DFT results

compound & system & functional & remark & core-level Pt 4f7/2 binding energy (from the Fermi level, calibrated to one measured line) [eV] & core-level Pt 4f7/2 binding-energy shift (relative to the substrate's own line) [eV] \\
\hline
bare Pt(111) & surface Pt atom (bonded to H and 9 Pt; level with the adsorbate-free surface's top heavy atom; one of 4 alike) beside reacted SiH3(NiPr2) (split into C6H14NSi (on Pt) and 3 × H (on Pt)), coverage 0.94 per nm² & RPBE ΔSCF on r2SCAN+rVV10 geometries & its lab check passed, but had no case like this; other products may be lower & 70.84 & -0.22 \\